Calculated properties

A surface Mo atom (bonded to 10 Mo, and to C of the adsorbate; level with the adsorbate-free surface's top heavy atom; one of 2 alike) beside intact adsorbed NiCp2 on clean Mo(110) surface (coverage 0.89 per nm²) was studied in r²SCAN+rVV10 (remark: partly dissociated, with a bond stretched by over 18%; at best metastable, as a reacted form is lower), where its shortest Mo–Mo bond equals 2.64 Å, its Mo-Mo bond length (max) equals 3.16 Å and its Mo–C bond length to the adsorbate equals 2.40 Å.